At the DFT-PBEsol level, Ba2CaB2O6 (space group R-3m) shows a static k value of 13.
At the r2SCAN+D3(BJ) level, rhombohedral As1 Ca1 La1 Se1 (space group R3m) shows a static k value of 18.
According to DFT-PBEsol, rhombohedral F6 Sr1 Ti1 (space group R3̄m) (biaxial ε∥ = -2.25%, (0001) plane) (remark: doubtful: two programs disagree under PBEsol) has a static k value of 21.
According to DFT-PBEsol, rhombohedral Al1 Bi2 O6 Sc1 (space group R3) has a static k value of 46.